Relaxed structures from a DFT study of interstitial La at the 90° Shockley partial in Si (Fd-3m)

They can include metastable forms and reference structures, such as a clean host or a free molecule. Learned potentials proposed many of the starting structures, and made any amorphous part.

The defect in the dipole's cell (LaSi576, charge +1), relaxed in r2SCAN:
577
Lattice="18.8433 -18.9121 -0.0004 21.0148 18.9121 -0.0003 0 0 15.3992" pbc="T T T"
Si 16.459 -12.999 0.033
Si 23.097 -12.973 0.041
Si 18.674 -12.206 0.031
Si 25.27 -12.127 0.039
Si 11.931 -9.846 0.023
Si 7.478 -6.649 0.043
Si 9.709 -5.787 0.04
Si 28.212 2.743 0
Si 30.689 5.895 0.015
Si 32.954 6.665 0.028
Si 26.249 9.068 0.004
Si 28.488 9.866 0.028
Si 15.196 12.157 0.041
Si 21.771 12.206 0.024
Si 17.391 12.934 0.006
Si 23.981 13.002 0.037
Si 17.339 15.265 0.026
Si 21.021 -16.144 0.082
Si 16.568 -15.359 0.07
Si 9.7 -3.37 0.061
Si 31.97 -2.82 0.102
Si 5.084 -2.742 0.093
Si 38.121 -0.405 0.085
Si 35.918 0.38 0.06
Si 35.38 2.711 0.081
Si 8.645 2.906 0.126
Si 30.665 3.517 0.055
Si 4.352 3.583 0.091
Si 23.892 15.361 0.07
Si 19.488 16.139 0.054
Si 4.755 -0.386 0.241
Si 2.503 0.41 0.16
Si 9.092 0.627 0.522
Si 32.664 -0.608 0.691
Si 11.356 0.633 1.425
Si 15.726 -0.398 1.701
Si 19.878 -3.555 1.849
Si 13.146 -3.475 1.824
Si 15.443 -2.745 1.827
Si 34.751 -0.61 1.823
Si 22.297 -0.387 1.833
Si 17.981 0.392 1.776
Si 24.515 0.426 1.837
Si 18.267 2.739 1.831
Si 11.771 2.915 1.786
Si 13.984 3.599 1.81
Si 15.278 -12.262 1.946
Si 15.272 -9.876 1.92
Si 21.955 -9.836 1.921
Si 28.525 -9.781 1.874
Si 17.508 -9.08 1.914
Si 24.152 -9.02 1.917
Si 30.742 -6.761 1.867
Si 17.544 -6.711 1.88
Si 24.176 -6.674 1.886
Si 13.085 -5.857 1.877
Si 19.777 -5.915 1.88
Si 26.386 -5.888 1.874
Si 26.457 -3.543 1.86
Si 28.666 -2.769 1.877
Si 22.109 -2.745 1.853
Si 28.782 -0.402 1.851
Si 24.903 2.766 1.878
Si 20.501 3.547 1.852
Si 27.187 3.555 1.943
Si 14.05 5.938 1.85
Si 20.622 5.904 1.881
Si 27.298 5.918 1.928
Si 16.258 6.697 1.875
Si 22.852 6.704 1.895
Si 9.687 6.813 1.864
Si 16.289 9.039 1.912
Si 22.899 9.065 1.921
Si 11.904 9.83 1.867
Si 18.489 9.834 1.917
Si 25.128 9.856 1.934
Si 18.469 12.182 1.95
Si 17.709 -16.152 1.996
Si 19.903 -15.347 1.999
Si 19.792 -12.993 1.96
Si 21.99 -12.191 1.959
Si 10.812 -9.026 1.951
Si 10.829 -6.621 1.954
Si 32.932 -5.999 1.976
Si 6.325 -5.881 1.974
Si 6.258 -3.509 2.006
Si 35.104 -2.913 1.964
Si 8.476 -2.645 2.021
Si 31.721 2.662 2.03
Si 5.444 2.775 2.025
Si 34.074 3.394 1.971
Si 7.569 3.673 2.037
Si 34.051 5.81 1.953
Si 7.511 6.005 1.968
Si 29.568 6.651 1.973
Si 29.602 9.051 1.957
Si 25.115 12.224 1.958
Si 20.661 12.99 1.955
Si 20.57 15.344 1.988
Si 22.759 16.151 2.003
Si 32.915 -3.67 2.056
Si 1.444 -0.402 2.085
Si 39.054 0.403 2.06
Si 5.819 0.428 2.19
Si 31.123 0.339 2.274
Si 8.095 -0.307 2.381
Si 12.367 -0.303 3.42
Si 14.656 0.404 3.601
Si 12.027 -2.646 3.74
Si 19.025 -0.405 3.724
Si 25.564 -0.391 3.746
Si 27.779 0.391 3.745
Si 14.987 2.747 3.727
Si 10.771 3.767 3.735
Si 18.628 -9.858 3.842
Si 25.228 -9.816 3.845
Si 14.162 -9.061 3.841
Si 20.845 -9.059 3.839
Si 27.425 -9.04 3.803
Si 14.193 -6.678 3.805
Si 20.874 -6.701 3.808
Si 27.426 -6.72 3.796
Si 29.644 -6.04 3.786
Si 16.445 -5.911 3.8
Si 23.088 -5.894 3.807
Si 29.65 -3.733 3.778
Si 16.539 -3.548 3.761
Si 23.176 -3.541 3.78
Si 18.797 -2.759 3.771
Si 25.392 -2.746 3.778
Si 21.257 0.411 3.759
Si 21.568 2.759 3.785
Si 17.208 3.533 3.759
Si 23.822 3.564 3.807
Si 17.32 5.888 3.795
Si 23.949 5.925 3.825
Si 10.778 6.073 3.777
Si 19.535 6.689 3.809
Si 12.995 6.751 3.776
Si 19.58 9.044 3.839
Si 13.001 9.073 3.795
Si 15.204 9.825 3.84
Si 21.791 9.847 3.85
Si 21.017 -16.151 3.93
Si 16.519 -15.382 3.894
Si 16.434 -13.018 3.873
Si 23.087 -12.987 3.889
Si 18.655 -12.22 3.873
Si 25.258 -12.149 3.887
Si 11.925 -9.864 3.869
Si 7.48 -6.648 3.895
Si 9.711 -5.787 3.891
Si 9.703 -3.371 3.911
Si 5.086 -2.745 3.943
Si 37.863 -0.419 3.916
Si 35.526 0.338 3.888
Si 28.293 2.71 3.86
Si 35.306 2.709 3.889
Si 4.347 3.574 3.939
Si 30.681 5.829 3.917
Si 32.931 6.642 3.882
Si 26.195 6.717 3.853
Si 26.245 9.086 3.866
Si 28.49 9.869 3.886
Si 15.184 12.156 3.891
Si 21.771 12.206 3.877
Si 17.365 12.963 3.882
Si 23.982 13.001 3.888
Si 17.295 15.306 3.935
Si 23.894 15.358 3.92
Si 19.449 16.151 3.91
Si 31.778 -2.863 3.971
Si 2.51 0.407 4.008
Si 8.647 2.906 3.974
Si 30.63 3.43 3.972
Si 4.761 -0.389 4.091
Si 31.153 -0.626 4.444
Si 9.097 0.628 4.37
Si 11.358 0.635 5.273
Si 28.954 -0.649 5.424
Si 15.716 -0.398 5.559
Si 17.967 0.393 5.64
Si 11.77 2.917 5.635
Si 28.522 -9.789 5.725
Si 30.739 -6.779 5.721
Si 17.554 -6.699 5.729
Si 24.152 -6.704 5.736
Si 13.085 -5.859 5.726
Si 19.786 -5.907 5.73
Si 26.356 -5.939 5.72
Si 26.398 -3.608 5.702
Si 13.146 -3.477 5.675
Si 19.885 -3.549 5.701
Si 28.607 -2.936 5.688
Si 15.441 -2.746 5.68
Si 22.118 -2.741 5.707
Si 22.329 -0.388 5.68
Si 24.56 0.424 5.68
Si 18.263 2.74 5.687
Si 24.917 2.766 5.731
Si 20.496 3.549 5.712
Si 13.983 3.599 5.658
Si 14.048 5.937 5.695
Si 20.62 5.905 5.735
Si 16.256 6.695 5.722
Si 9.687 6.808 5.715
Si 11.905 9.816 5.722
Si 17.678 -16.156 5.823
Si 19.88 -15.357 5.837
Si 13.086 -13.029 5.806
Si 19.778 -13.002 5.803
Si 15.313 -12.22 5.796
Si 21.977 -12.204 5.805
Si 21.94 -9.851 5.769
Si 15.291 -9.848 5.769
Si 17.523 -9.063 5.763
Si 10.814 -9.031 5.8
Si 24.136 -9.044 5.766
Si 10.83 -6.625 5.803
Si 32.919 -5.981 5.809
Si 6.328 -5.881 5.825
Si 34.997 -2.779 5.836
Si 38.976 0.393 5.839
Si 27.205 3.539 5.772
Si 34.167 3.509 5.826
Si 27.307 5.906 5.776
Si 7.51 6.002 5.818
Si 22.849 6.707 5.752
Si 29.571 6.654 5.833
Si 16.288 9.035 5.756
Si 22.899 9.067 5.774
Si 29.603 9.051 5.816
Si 18.487 9.834 5.766
Si 25.125 9.866 5.792
Si 18.465 12.183 5.798
Si 25.116 12.23 5.812
Si 20.654 12.999 5.8
Si 20.564 15.356 5.831
Si 22.755 16.154 5.844
Si 32.861 -3.647 5.875
Si 6.263 -3.51 5.854
Si 8.48 -2.645 5.87
Si 1.395 -0.403 5.889
Si 34.581 -0.437 5.921
Si 31.935 2.674 5.875
Si 5.447 2.774 5.872
Si 7.571 3.671 5.886
Si 5.831 0.429 6.033
Si 8.103 -0.307 6.229
Si 32.309 0.338 6.203
Si 12.362 -0.302 7.272
Si 28.006 0.321 7.364
Si 25.714 -0.393 7.529
Si 14.647 0.408 7.455
Si 27.428 -6.725 7.647
Si 29.65 -6.052 7.643
Si 16.451 -5.907 7.65
Si 29.653 -3.748 7.625
Si 16.543 -3.545 7.612
Si 23.194 -3.532 7.633
Si 18.802 -2.757 7.622
Si 25.415 -2.74 7.622
Si 12.026 -2.646 7.59
Si 19.041 -0.404 7.573
Si 21.283 0.409 7.603
Si 28.377 2.666 7.641
Si 14.98 2.753 7.58
Si 21.579 2.758 7.635
Si 17.201 3.536 7.611
Si 10.77 3.766 7.587
Si 17.315 5.89 7.645
Si 10.778 6.071 7.629
Si 12.998 6.74 7.626
Si 13.006 9.058 7.644
Si 16.459 -12.993 7.724
Si 23.084 -12.988 7.735
Si 18.673 -12.204 7.725
Si 25.256 -12.152 7.736
Si 11.931 -9.854 7.722
Si 18.639 -9.844 7.693
Si 25.227 -9.819 7.695
Si 14.17 -9.054 7.691
Si 20.854 -9.05 7.691
Si 27.424 -9.044 7.655
Si 14.197 -6.672 7.656
Si 20.882 -6.692 7.659
Si 7.481 -6.647 7.747
Si 23.097 -5.888 7.658
Si 9.712 -5.788 7.74
Si 23.835 3.561 7.657
Si 23.954 5.922 7.675
Si 19.53 6.69 7.659
Si 26.202 6.707 7.697
Si 32.948 6.658 7.732
Si 19.578 9.043 7.685
Si 26.249 9.08 7.714
Si 15.205 9.825 7.68
Si 21.787 9.851 7.697
Si 28.491 9.87 7.739
Si 15.185 12.157 7.716
Si 21.77 12.21 7.719
Si 17.359 12.986 7.714
Si 23.981 13.007 7.735
Si 17.275 15.338 7.744
Si 21.011 -16.15 7.766
Si 16.559 -15.353 7.75
Si 9.703 -3.372 7.76
Si 31.787 -2.88 7.818
Si 5.088 -2.741 7.785
Si 37.97 -0.401 7.795
Si 2.496 0.406 7.815
Si 35.715 0.397 7.792
Si 35.362 2.752 7.753
Si 8.646 2.905 7.824
Si 30.717 3.383 7.778
Si 4.343 3.572 7.782
Si 30.713 5.8 7.75
Si 23.896 15.364 7.762
Si 19.446 16.154 7.754
Si 4.752 -0.387 7.916
Si 31.342 -0.598 8.224
Si 9.097 0.629 8.221
Si 11.355 0.636 9.127
Si 29.067 -0.599 9.17
Si 15.719 -0.397 9.406
Si 26.452 -3.575 9.546
Si 13.145 -3.475 9.525
Si 28.673 -2.886 9.534
Si 15.442 -2.744 9.528
Si 22.39 -0.387 9.505
Si 17.972 0.393 9.484
Si 24.653 0.408 9.477
Si 18.262 2.741 9.534
Si 11.768 2.918 9.488
Si 13.98 3.605 9.514
Si 15.329 -12.208 9.647
Si 15.3 -9.838 9.62
Si 21.954 -9.837 9.62
Si 28.523 -9.789 9.577
Si 17.531 -9.054 9.614
Si 10.817 -9.027 9.65
Si 24.149 -9.028 9.617
Si 30.756 -6.801 9.564
Si 17.561 -6.692 9.58
Si 24.173 -6.685 9.586
Si 32.94 -6.005 9.647
Si 13.086 -5.856 9.576
Si 19.793 -5.902 9.581
Si 26.38 -5.913 9.571
Si 19.895 -3.544 9.55
Si 22.13 -2.736 9.553
Si 24.959 2.755 9.564
Si 20.494 3.548 9.555
Si 27.262 3.505 9.571
Si 14.045 5.945 9.555
Si 20.62 5.903 9.58
Si 27.329 5.88 9.603
Si 16.254 6.701 9.572
Si 22.847 6.707 9.597
Si 9.685 6.807 9.566
Si 16.286 9.042 9.603
Si 22.898 9.068 9.62
Si 11.912 9.801 9.57
Si 18.486 9.837 9.607
Si 25.125 9.862 9.636
Si 18.468 12.186 9.626
Si 20.66 12.995 9.645
Si 17.72 -16.139 9.673
Si 19.911 -15.341 9.688
Si 13.103 -13.015 9.657
Si 19.797 -12.987 9.654
Si 21.993 -12.191 9.656
Si 10.831 -6.621 9.653
Si 6.324 -5.874 9.671
Si 32.906 -3.68 9.697
Si 6.259 -3.504 9.702
Si 35.032 -2.781 9.675
Si 8.478 -2.644 9.718
Si 1.468 -0.396 9.74
Si 34.702 -0.425 9.749
Si 39.096 0.419 9.684
Si 31.984 2.65 9.718
Si 5.439 2.774 9.72
Si 34.198 3.527 9.677
Si 7.565 3.67 9.735
Si 7.507 6.001 9.668
Si 29.593 6.633 9.663
Si 29.611 9.04 9.659
Si 25.115 12.23 9.657
Si 20.575 15.35 9.665
Si 22.765 16.154 9.688
Si 5.817 0.428 9.872
Si 32.453 0.322 10.034
Si 8.093 -0.306 10.072
Si 12.361 -0.303 11.122
Si 28.016 0.362 11.082
Si 14.649 0.406 11.303
Si 12.024 -2.646 11.44
Si 19.057 -0.404 11.409
Si 25.742 -0.389 11.378
Si 21.307 0.406 11.425
Si 14.982 2.75 11.429
Si 10.768 3.769 11.438
Si 18.649 -9.834 11.544
Si 25.233 -9.812 11.546
Si 14.174 -9.049 11.541
Si 20.863 -9.041 11.541
Si 27.429 -9.032 11.507
Si 14.199 -6.668 11.506
Si 20.892 -6.684 11.51
Si 27.442 -6.711 11.499
Si 29.673 -6.063 11.48
Si 16.452 -5.904 11.499
Si 23.108 -5.878 11.508
Si 29.717 -3.764 11.454
Si 16.545 -3.542 11.46
Si 23.209 -3.523 11.479
Si 18.805 -2.755 11.468
Si 25.435 -2.731 11.46
Si 28.391 2.675 11.49
Si 21.583 2.756 11.472
Si 17.203 3.538 11.46
Si 23.841 3.552 11.48
Si 17.316 5.894 11.494
Si 23.956 5.915 11.514
Si 10.777 6.076 11.482
Si 19.532 6.689 11.505
Si 26.207 6.689 11.525
Si 12.993 6.757 11.487
Si 19.579 9.042 11.528
Si 13.002 9.081 11.511
Si 15.209 9.826 11.534
Si 21.789 9.849 11.546
Si 21.018 -16.145 11.626
Si 16.599 -15.337 11.6
Si 16.476 -12.979 11.574
Si 23.09 -12.982 11.589
Si 18.689 -12.193 11.576
Si 25.261 -12.146 11.589
Si 11.935 -9.848 11.572
Si 7.477 -6.643 11.59
Si 9.709 -5.786 11.589
Si 9.7 -3.37 11.611
Si 5.088 -2.741 11.637
Si 38.089 -0.396 11.612
Si 35.881 0.423 11.561
Si 35.413 2.761 11.588
Si 30.746 3.377 11.607
Si 4.348 3.577 11.638
Si 30.726 5.803 11.596
Si 32.961 6.665 11.58
Si 26.25 9.069 11.554
Si 28.487 9.875 11.572
Si 15.198 12.156 11.568
Si 21.773 12.207 11.567
Si 17.381 12.964 11.554
Si 23.983 13.004 11.584
Si 17.32 15.309 11.564
Si 23.897 15.362 11.611
Si 19.48 16.149 11.593
Si 31.872 -2.942 11.652
Si 2.527 0.414 11.68
Si 8.642 2.908 11.675
Si 4.77 -0.384 11.777
Si 31.461 -0.659 11.968
Si 9.085 0.628 12.07
Si 29.153 -0.721 12.71
Si 11.349 0.633 12.974
Si 28.695 -2.904 13.337
Si 15.726 -0.398 13.25
Si 22.378 -0.384 13.347
Si 17.983 0.392 13.323
Si 24.636 0.408 13.315
Si 11.767 2.915 13.336
Si 28.53 -9.772 13.431
Si 17.562 -6.688 13.429
Si 24.179 -6.677 13.438
Si 30.755 -6.737 13.443
Si 13.085 -5.857 13.426
Si 19.794 -5.899 13.428
Si 26.388 -5.893 13.423
Si 26.458 -3.552 13.394
Si 13.146 -3.475 13.374
Si 19.896 -3.541 13.396
Si 15.443 -2.744 13.377
Si 22.132 -2.735 13.398
Si 18.268 2.741 13.38
Si 24.927 2.753 13.404
Si 20.503 3.547 13.399
Si 27.217 3.496 13.397
Si 13.98 3.599 13.361
Si 14.048 5.938 13.401
Si 20.622 5.905 13.428
Si 27.313 5.877 13.447
Si 16.254 6.7 13.424
Si 22.853 6.703 13.441
Si 9.689 6.82 13.419
Si 11.908 9.848 13.44
Si 17.714 -16.143 13.54
Si 19.908 -15.341 13.548
Si 13.124 -12.988 13.507
Si 19.796 -12.987 13.51
Si 15.347 -12.193 13.499
Si 21.993 -12.188 13.509
Si 15.306 -9.827 13.47
Si 21.957 -9.834 13.473
Si 10.814 -9.026 13.497
Si 17.536 -9.049 13.464
Si 24.154 -9.021 13.468
Si 10.829 -6.621 13.503
Si 32.963 -6.006 13.51
Si 6.324 -5.879 13.522
Si 35.106 -2.843 13.504
Si 35.013 -0.48 13.501
Si 39.12 0.419 13.549
Si 32.096 2.728 13.533
Si 34.293 3.56 13.533
Si 7.513 6.009 13.521
Si 29.565 6.661 13.477
Si 16.287 9.043 13.458
Si 22.899 9.064 13.468
Si 29.6 9.059 13.494
Si 18.492 9.825 13.455
Si 25.127 9.856 13.481
Si 18.478 12.169 13.473
Si 25.114 12.225 13.507
Si 20.666 12.99 13.496
Si 20.583 15.345 13.519
Si 22.77 16.153 13.541
Si 32.959 -3.684 13.561
Si 6.256 -3.507 13.555
Si 8.475 -2.644 13.57
Si 1.485 -0.394 13.599
Si 5.444 2.778 13.575
Si 7.569 3.676 13.588
Si 32.869 0.33 13.699
Si 5.816 0.43 13.739
Si 8.091 -0.306 13.931
La 30.334 0.611 14.786
Si 12.364 -0.303 14.969
Si 14.654 0.405 15.149
Si 16.45 -5.907 15.349
Si 16.544 -3.544 15.308
Si 23.18 -3.546 15.331
Si 18.802 -2.756 15.315
Si 25.402 -2.768 15.325
Si 12.025 -2.646 15.29
Si 19.051 -0.404 15.256
Si 25.509 -0.422 15.313
Si 27.683 0.344 15.292
Si 21.296 0.408 15.275
Si 14.985 2.749 15.277
Si 21.581 2.757 15.324
Si 17.207 3.536 15.307
Si 23.837 3.556 15.336
Si 10.77 3.766 15.287
Si 17.319 5.892 15.344
Si 10.779 6.072 15.329
Si 12.997 6.747 15.33
Si 18.637 -9.847 15.396
Si 25.252 -9.785 15.396
Si 14.17 -9.052 15.392
Si 20.852 -9.052 15.392
Si 27.452 -8.987 15.356
Si 14.197 -6.671 15.356
Si 20.877 -6.697 15.359
Si 27.479 -6.649 15.35
Si 23.09 -5.895 15.358
Si 29.698 -5.893 15.355
Si 29.739 -3.529 15.353
Si 23.954 5.917 15.365
Si 19.534 6.691 15.357
Si 26.205 6.69 15.38
Si 19.579 9.046 15.385
Si 13.006 9.067 15.351
Si 15.208 9.826 15.393
Si 21.791 9.847 15.397
